Computed values

According to DFT-r2SCAN, an In atom (bonded to 5 O; 3.79 Å from the defect) at interstitial H (charge -1; as a hydroxyl; nearest metals Ga at 2.5 Å, Zn at 2.6 Å, Ga at 2.6 Å, In at 2.8 Å and Ga at 3.0 Å) in InGaZnO<sub>4</sub> quenched into the amorphous state at 270 K ps⁻¹ (remark: not checked against measurements; a learned potential made the glass; metals trap two of the electrons, and in HSE06 such forms are almost never as stable as charge +1; includes a lasting rearrangement of the glass; without the cell's charged background, about 0.2 eV higher per unit of positive charge; with the core hole its sign may differ) has an initial-state indium 1s core-electron binding energy minus its mean value in the film without defects of 0.36 eV and a change in the atom's initial-state In 1s binding energy on introducing the defect of 0.00 eV. At the DFT-r2SCAN level, an In atom (neighbours O at 2.10, 2.11, 2.16, 2.38 and 2.40 Å; H at 1.88 Å; nearest metal Zn at 2.82 Å; 1.88 Å from the defect) at interstitial H (charge -1; as H on metal; nearest metals In at 1.9 Å, Ga at 2.0 Å, Ga at 2.1 Å, Ga at 2.8 Å and Zn at 3.4 Å) in a-InGaZnO (In:Ga:Zn = 4:2:3) (remark: not checked against measurements; a learned potential made the glass; usually not the lowest form at this charge; without the cell's charged background, about 0.2 eV higher per unit of positive charge; with the core hole its sign may differ) shows an initial-state indium 1s core-electron binding energy minus its mean value in the film without defects of 0.07 eV and a change in the atom's initial-state In 1s binding energy on introducing the defect of 0.33 eV. According to DFT-r2SCAN, an In atom (bonded to 6 O; 3.93 Å from the defect) at interstitial H (charge -1; as H on metal; nearest metals In at 1.9 Å, In at 1.9 Å, In at 2.1 Å, In at 3.0 Å and In at 3.2 Å) in amorphous In-Zn oxide (In:Zn = 5:1) (remark: not checked against measurements; a learned potential made the glass; usually not the lowest form at this charge; without the cell's charged background, about 0.2 eV higher per unit of positive charge; with the core hole its sign may differ) has an initial-state indium 1s core-electron binding energy minus its mean value in the film without defects of -0.04 eV and a change in the atom's initial-state In 1s binding energy on introducing the defect of -0.15 eV. According to DFT-r2SCAN, an In atom (bonded to 5 O; 3.85 Å from the defect) at interstitial H (charge +1; as a hydroxyl; nearest metals In at 2.4 Å, In at 2.5 Å, Ga at 2.6 Å, In at 2.8 Å and In at 3.0 Å) in a-InGaZnO (In:Ga:Zn = 2:1:1) (remark: not checked against measurements; a learned potential made the glass; without the cell's charged background, about 0.2 eV higher per unit of positive charge; with the core hole its sign may differ) has an initial-state indium 1s core-electron binding energy minus its mean value in the film without defects of 0.25 eV and a change in the atom's initial-state In 1s binding energy on introducing the defect of 0.09 eV. At the DFT-r2SCAN level, an In atom (bonded to 5 O; to 6 O without the defect; 2.51 Å from the defect) at an O vacancy (charge +2; the missing O was bonded to 2 In and 2 Ga; nearest metals In at 2.2 Å, Ga at 2.4 Å, In at 2.5 Å, Ga at 2.6 Å and Ga at 3.4 Å) in amorphous oxide of In and Ga in the atomic ratio 3:1 (remark: not checked against measurements; a learned potential made the glass; includes a lasting rearrangement of the glass; without the cell's charged background, about 0.2 eV higher per unit of positive charge; with the core hole its sign may differ) shows an initial-state indium 1s core-electron binding energy minus its mean value in the film without defects of -0.01 eV and a change in the atom's initial-state In 1s binding energy on introducing the defect of -0.05 eV. At the DFT-r2SCAN level, an In atom (with a share of the trapped electrons; neighbours O at 2.13, 2.17, 2.39 and 2.42 Å; nearest metal Zn at 2.63 Å; 2.0 Å from the defect) at an O vacancy (charge 0; the missing O was bonded to 3 In and 1 Zn; nearest metals Zn at 1.5 Å, In at 2.0 Å, In at 2.4 Å, In at 2.7 Å and In at 3.4 Å) in amorphous In-Ga-Zn oxide (In:Ga:Zn = 3:1:2) (remark: not checked against measurements; a learned potential made the glass; includes a lasting rearrangement of the glass; with the core hole its sign may differ) shows an initial-state indium 1s core-electron binding energy minus its mean value in the film without defects of 0.18 eV and a change in the atom's initial-state In 1s binding energy on introducing the defect of 0.23 eV. At the DFT-r2SCAN level, an In atom (with a share of the trapped electrons; neighbours O at 2.15 and 2.18 Å; nearest metal Zn at 2.85 Å; 1.23 Å from the defect) at an O vacancy (charge 0; the missing O was bonded to 1 In and 3 Zn; nearest metals In at 1.2 Å, Zn at 2.0 Å, Zn at 2.4 Å, Zn at 2.8 Å and Zn at 3.3 Å) in a-InGaZnO (In:Ga:Zn = 3:1:1) (remark: not checked against measurements; a learned potential made the glass; with the core hole its sign may differ) shows an initial-state indium 1s core-electron binding energy minus its mean value in the film without defects of 0.68 eV and a change in the atom's initial-state In 1s binding energy on introducing the defect of 0.24 eV. At the DFT-r2SCAN level, an In atom (with a share of the trapped electrons; neighbours O at 2.11, 2.14 and 2.15 Å; nearest metal Zn at 2.52 Å; 3.75 Å from the defect) at interstitial H (charge -1; as a hydroxyl; nearest metals Ga at 2.7 Å, Zn at 2.7 Å, In at 2.9 Å, In at 2.9 Å and In at 3.1 Å) in a-InGaZnO (In:Ga:Zn = 2:2:1) (remark: not checked against measurements; a learned potential made the glass; metals trap two of the electrons, and in HSE06 such forms are almost never as stable as charge +1; without the cell's charged background, about 0.2 eV higher per unit of positive charge; with the core hole its sign may differ) shows an initial-state indium 1s core-electron binding energy minus its mean value in the film without defects of 0.05 eV and a change in the atom's initial-state In 1s binding energy on introducing the defect of 0.01 eV. According to DFT-r2SCAN, an In atom (bonded to 5 O; 2.53 Å from the defect) at interstitial H (charge +1; as a hydroxyl; nearest metals In at 2.5 Å, In at 2.6 Å, In at 2.9 Å, In at 3.1 Å and In at 3.3 Å) in In<sub>2</sub>O<sub>3</sub> in the amorphous phase (remark: not checked against measurements; a learned potential made the glass; the structure isn't a minimum in HSE06; without the cell's charged background, about 0.2 eV higher per unit of positive charge; with the core hole its sign may differ) has an initial-state indium 1s core-electron binding energy minus its mean value in the film without defects of 0.37 eV and a change in the atom's initial-state In 1s binding energy on introducing the defect of 0.60 eV. According to DFT-r2SCAN, an In atom (neighbours O at 2.04, 2.10, 2.17, 2.29 and 2.34 Å; nearest metal Zn at 3.05 Å; 2.49 Å from the defect) at interstitial H (charge +1; as a hydroxyl; nearest metals In at 2.5 Å, In at 2.6 Å, In at 2.7 Å, In at 2.7 Å and In at 3.0 Å) in amorphous In-Ga-Zn oxide (In:Ga:Zn = 5:1:3) (remark: not checked against measurements; a learned potential made the glass; without the cell's charged background, about 0.2 eV higher per unit of positive charge; with the core hole its sign may differ) has an initial-state indium 1s core-electron binding energy minus its mean value in the film without defects of 0.89 eV and a change in the atom's initial-state In 1s binding energy on introducing the defect of 0.46 eV. According to DFT-r2SCAN, an In atom (bonded to 5 O; to 6 O without the defect; 2.38 Å from the defect) at an O vacancy (charge +2; the missing O was bonded to 3 In and 1 Zn; nearest metals Zn at 2.1 Å, In at 2.4 Å, In at 2.6 Å, In at 2.7 Å and Zn at 2.8 Å) in amorphous In-Zn oxide (In:Zn = 1:1) (remark: not checked against measurements; a learned potential made the glass; without the cell's charged background, about 0.2 eV higher per unit of positive charge; with the core hole its sign may differ) has an initial-state indium 1s core-electron binding energy minus its mean value in the film without defects of 0.16 eV and a change in the atom's initial-state In 1s binding energy on introducing the defect of 0.05 eV. At the DFT-r2SCAN level, an In atom (bonded to 6 O; to 5 O without the defect; 2.64 Å from the defect) at an O vacancy holding one H (charge +1; as H on metal; the missing O was bonded to 3 In and 1 Ga; nearest metals In at 1.9 Å, In at 2.5 Å, In at 2.6 Å, Ga at 2.7 Å and Zn at 3.0 Å) in a-InGaZnO (In:Ga:Zn = 1:2:1) (remark: not checked against measurements; a learned potential made the glass; includes a lasting rearrangement of the glass; without the cell's charged background, about 0.2 eV higher per unit of positive charge; with the core hole its sign may differ) shows an initial-state indium 1s core-electron binding energy minus its mean value in the film without defects of 0.49 eV and a change in the atom's initial-state In 1s binding energy on introducing the defect of -0.18 eV. According to DFT-r2SCAN, an In atom (bonded to 5 O; 2.34 Å from the defect) at an O vacancy (charge +2; the missing O was bonded to 3 In; nearest metals In at 2.3 Å, In at 2.3 Å, In at 2.5 Å, In at 3.1 Å and In at 3.2 Å) in a-InGaZnO (In:Ga:Zn = 10:1:1) (remark: not checked against measurements; a learned potential made the glass; without the cell's charged background, about 0.2 eV higher per unit of positive charge; with the core hole its sign may differ) has an initial-state indium 1s core-electron binding energy minus its mean value in the film without defects of -0.07 eV and a change in the atom's initial-state In 1s binding energy on introducing the defect of -0.11 eV.